First-principles data

Within r2SCAN meta-GGA, YSc2ZrN4 (space group I4/mmm, tetragonal) is found to have a magnetization M of 0.00 μ_B/atom.